Computed values

* tetragonal Fe3Pt2Pd (P4/mmm): HISS net magnetic moment 1.79 μB/atom
* Nb6WAl (Pm-3), Ga substituting for Al, 1 in 4: r²SCAN substitution energy -0.09 eV
* delafossite YCuO2 (R-3m), Nb substitutional on Cu (Nb(Cu)), doped with 25% niobium: r²SCAN (remark: doubtful: the cells may differ in a second way, such as a distortion that only some of them made, so their differences needn't come from the stated change) calculated gap between filled and empty levels 0.000 eV
* rhombohedral ScVCr2O6 (R3), neutral Sc-on-Cr antisite (Sc(Cr)) (site 2 of 2), relative to the pure elements, supercell of 40 atoms: r²SCAN formation energy -3.40 eV